| Compound | Space group | Method | Remark | E_mix (ref. ScIn3O6 and ScGa3O6, both R3) [meV per atom] |
|---|---|---|---|---|
| Ga2InO6Sc | R3, #146 | MS2 | doubtful: it includes the strain energy of another functional's geometry | 7.231 |
| GaIn2O6Sc | R3, #146 | PBEsol | - | 15.17 |